- monoclinic ZrO2 (space group P21/c), Tc on Zr's site, charge +2, spin 1/2, about C1 symmetry, nucleus: O with 1 Tc at 1.81 Å and 2 Zr at 2.27 to 2.28 Å, 1.81 Å from the atom with the most spin: HSE principal component of A(¹⁷O) with the smallest absolute value 7.62 MHz, ¹⁷O principal hyperfine coupling constant (middle by magnitude) 20.4 MHz, ¹⁷O A-tensor eigenvalue of largest magnitude -24.8 MHz, core-polarization contribution to the ¹⁷O isotropic hyperfine coupling constant 2.35 MHz